Simulation summary

Compound & Symmetry & Method & E$_{form}$ [eV/atom] \\
\hline
Ag$_2$Zn(CO$_3$)$_2$ & #148 & r2SCAN & -1.14 \\